{"compound": "MgZn4O5", "space_group": "P3m1", "system": "+1% biaxial strain in the (0001) plane, other dimensions held", "method": "MACE-MPA-0 (machine-learned potential)", "energy relative to the unstrained cell [meV/atom]": 2.251, "mean in-plane stress, positive in tension [GPa]": 2.841}
{"compound": "AgMg2GaSe4", "space_group": "Pmn21, No. 31", "system": "+1.2% biaxial strain in the (010) plane", "method": "r2SCAN+D4", "energy relative to the unstrained cell [meV/atom]": 1.820, "mean in-plane stress, positive in tension [GPa]": 0.957}